First-principles data

According to r2SCAN meta-GGA, HfCrB2 (Amm2) has a NN B–B separation of 1.78 Å, a nearest-neighbour bond length d(Cr–B) of 2.18 Å and a nearest-neighbour bond length d(Hf–B) of 2.41 Å.
At the r2SCAN+rVV10 level, BaCu₂Sb₄ (Fddd, #70) shows a nearest-neighbour bond length d(Cu–Sb) of 2.54 Å and a nearest-neighbour bond length d(Ba–Sb) of 3.66 Å.
According to r2SCAN meta-GGA, CaGaSn (P3m1, #156) has a nearest-neighbour bond length d(Ga–Sn) of 2.67 Å and a nearest-neighbour bond length d(Ca–Ga) of 3.12 Å.
At the r2SCAN meta-GGA level, Sr₂CaWO₆ (Pmmn, #59) shows a nearest-neighbour bond length d(W–O) of 1.88 Å, a nearest-neighbour bond length d(Ca–O) of 2.23 Å and a nearest-neighbour bond length d(Sr–O) of 2.60 Å.
At the r2SCAN meta-GGA level, Ba₂Sr₆RhIr (Fm-3m, #225) shows a nearest-neighbour bond length d(Sr–Ir) of 3.00 Å, a nearest-neighbour bond length d(Sr–Rh) of 3.03 Å and a nearest-neighbour bond length d(Ba–Sr) of 4.27 Å.
At the r2SCAN meta-GGA level, Sc₂RuCuGa₄ (Amm2, #38) shows a nearest-neighbour bond length d(Cu–Ga) of 2.49 Å, a nearest-neighbour bond length d(Ru–Ga) of 2.54 Å, a nearest-neighbour bond length d(Sc–Ru) of 2.76 Å and a nearest-neighbour bond length d(Sc–Cu) of 2.79 Å.
At the r2SCAN meta-GGA level, LuIrH₃ (Cmcm, #63) shows a nearest-neighbour bond length d(Ir–H) of 1.66 Å and a nearest-neighbour bond length d(Lu–H) of 2.31 Å.
According to r2SCAN+rVV10, Cs₂CdI₂Cl₂ (I4/mmm, #139) has a nearest-neighbour bond length d(Cd–Cl) of 2.71 Å, a nearest-neighbour bond length d(Cd–I) of 2.91 Å and a nearest-neighbour bond length d(Cs–Cl) of 3.56 Å.
At the r2SCAN meta-GGA level, HfRuZn₄ (F-43m, #216) shows a NN Zn–Zn separation of 2.46 Å, a nearest-neighbour bond length d(Ru–Zn) of 2.89 Å and a nearest-neighbour bond length d(Hf–Zn) of 2.90 Å.
According to r2SCAN+rVV10, Tl₂AgInBr₆ (P2₁/c, #14) has a nearest-neighbour bond length d(In–Br) of 2.69 Å, a nearest-neighbour bond length d(Ag–Br) of 2.80 Å and a nearest-neighbour bond length d(Tl–Br) of 3.30 Å.
At the r2SCAN meta-GGA level, DyPdTl (P-62m) shows a nearest-neighbour bond length d(Pd–Tl) of 2.81 Å and a nearest-neighbour bond length d(Dy–Pd) of 3.03 Å.
According to r2SCAN meta-GGA, V3Cr3Sn2 (R32) has a nearest-neighbour bond length d(V–Cr) of 2.54 Å and a nearest-neighbour bond length d(V–Sn) of 2.82 Å.
At the r2SCAN meta-GGA level, ZrTi₂Co (Cmcm, #63) shows a nearest-neighbour bond length d(Ti–Co) of 2.35 Å and a nearest-neighbour bond length d(Zr–Co) of 2.63 Å.
At the r2SCAN meta-GGA level, RbAm(CO₃)₂ (C2/c, #15) shows a nearest-neighbour bond length d(C–O) of 1.27 Å, a nearest-neighbour bond length d(Am–O) of 2.40 Å and a nearest-neighbour bond length d(Rb–O) of 2.88 Å.
At the r2SCAN+U level, MgV₅O₁₀ (P1, #1) shows a nearest-neighbour bond length d(V–O) of 1.77 Å and a nearest-neighbour bond length d(Mg–O) of 1.96 Å.
According to r2SCAN+U+rVV10, K₃Mn₂Cl₉ (C2/c, #15) has a nearest-neighbour bond length d(Mn–Cl) of 2.26 Å and a nearest-neighbour bond length d(K–Cl) of 3.15 Å.
According to r2SCAN+U, Na₂MgCoF₇ (Imma, #74) has a nearest-neighbour bond length d(Co–F) of 1.92 Å, a nearest-neighbour bond length d(Mg–F) of 1.92 Å and a nearest-neighbour bond length d(Na–F) of 2.21 Å.
According to r2SCAN meta-GGA, BiAlO₃ (R-3c, #167) has a nearest-neighbour bond length d(Al–O) of 1.91 Å and a nearest-neighbour bond length d(Bi–O) of 2.37 Å.
According to r2SCAN meta-GGA, Mg₄InGa (C2/m, #12) has a nearest-neighbour bond length d(Mg–Ga) of 2.97 Å, a NN Mg–Mg separation of 2.99 Å and a nearest-neighbour bond length d(Mg–In) of 3.09 Å.
According to r2SCAN meta-GGA, KLiCu2Se2 (P-3m1) has a nearest-neighbour bond length d(Cu–Se) of 2.40 Å, a nearest-neighbour bond length d(Li–Cu) of 2.76 Å and a nearest-neighbour bond length d(K–Se) of 3.34 Å.
At the r2SCAN meta-GGA level, LaMg₂Cu₂Ge₂ (R-3m, #166) shows a nearest-neighbour bond length d(Cu–Ge) of 2.48 Å, a nearest-neighbour bond length d(Mg–Cu) of 2.71 Å and a nearest-neighbour bond length d(La–Ge) of 3.20 Å.
According to r2SCAN meta-GGA, CuAuS₄ (P2/c, #13) has a NN S–S separation of 2.08 Å, a nearest-neighbour bond length d(Cu–S) of 2.30 Å and a nearest-neighbour bond length d(Au–S) of 2.40 Å.
At the r2SCAN meta-GGA level, AgAu₃Zn₂ (Cmmm, #65) shows a nearest-neighbour bond length d(Au–Zn) of 2.66 Å and a nearest-neighbour bond length d(Ag–Au) of 2.77 Å.
According to r2SCAN+rVV10, RbLiAl₂Cl₈ (R-3, #148) has a nearest-neighbour bond length d(Al–Cl) of 2.14 Å, a nearest-neighbour bond length d(Li–Cl) of 2.59 Å and a nearest-neighbour bond length d(Rb–Cl) of 3.59 Å.
At the r2SCAN+U level, SrFeO₂I (C2/m, #12) shows a nearest-neighbour bond length d(Fe–O) of 1.90 Å, a nearest-neighbour bond length d(Sr–O) of 2.42 Å and a nearest-neighbour bond length d(Sr–I) of 3.27 Å.
According to r2SCAN meta-GGA, GeSi (Pmma, #51) has a NN Si–Si separation of 2.37 Å and a nearest-neighbour bond length d(Ge–Si) of 2.40 Å.
At the r2SCAN meta-GGA level, CrB2 (R-3m) shows a NN B–B separation of 1.68 Å and a nearest-neighbour bond length d(Cr–B) of 2.09 Å.
According to r2SCAN+U, NiB₂S₄O₁₆ (C2/c, #15) has a nearest-neighbour bond length d(S–O) of 1.42 Å, a nearest-neighbour bond length d(B–O) of 1.45 Å and a nearest-neighbour bond length d(Ni–O) of 2.02 Å.
According to r2SCAN+rVV10, Al₂SiTe (I-42d, #122) has a nearest-neighbour bond length d(Al–Si) of 2.43 Å and a nearest-neighbour bond length d(Al–Te) of 2.74 Å.
At the r2SCAN meta-GGA level, Tl₃ZrF₇ (R3m, #160) shows a nearest-neighbour bond length d(Zr–F) of 2.05 Å and a nearest-neighbour bond length d(Tl–F) of 2.70 Å.
According to r2SCAN meta-GGA, Ti₈PdSi₂Bi₄ (I-42m, #121) has a NN Si–Si separation of 2.51 Å, a nearest-neighbour bond length d(Ti–Si) of 2.57 Å and a nearest-neighbour bond length d(Pd–Bi) of 2.69 Å.
According to r2SCAN+rVV10, Ho2SiI2 (R-3m) has a nearest-neighbour bond length d(Ho–Si) of 2.86 Å and a nearest-neighbour bond length d(Ho–I) of 3.12 Å.